Simulation summary

Task: estimate the ωB97M-V//ωB97X-D3(BJ) result for the gas-phase oxidative addition Ru(chd)(CO)2 + NH3 → RuH(NH2)(chd)(CO)2 (chd: 1,3-cyclohexadiene) (remark: this method missed its lab check on transition metals' reaction enthalpies).
Answer: ΔH_rxn at 298 K 24.0 kJ/mol, Δ_rG(100 °C, 1 bar) 78.5 kJ/mol, Δ_rG(200 °C, 1 bar) 93.2 kJ/mol, Δ_rG(300 °C, 1 bar) 107.7 kJ/mol and Δ_rG(400 °C, 1 bar) 122.0 kJ/mol

Q: What does r2SCAN ΔSCF on r2SCAN+rVV10 geometries give for a C atom (in C2H6Si; bonded to 3 H and Si; C-Si 1.86 Å) of the adsorbed product of the step O-H* + O-SiMe2(NMe2)* → (O)2SiMe2* + HNMe2 (earlier: SiMe2(NMe2)2 binds at O-H and loses NMe2 as HNMe2) on amorphous InGaZnO4 with 6.9 OH per nm² (coverage 0.86 per nm²) (remark: not checked against measurements; one small patch, and a learned potential made the glass; the surface is metastable, as it has a lower form; the product may have lower forms)?
A: The C 1s binding energy shift relative to C bonded to 3 H and one Si in gas-phase SiMe2(NMe2)2 is -0.80 eV, the initial-state shift ΔE_init(C 1s) relative to C bonded to 3 H and Si in a free SiMe2(NMe2)2 molecule is -0.13 eV and the final-state screening contribution to the C 1s core-level shift vs C bound to 3 H and one Si in gaseous bis(dimethylamino)dimethylsilane is -0.67 eV.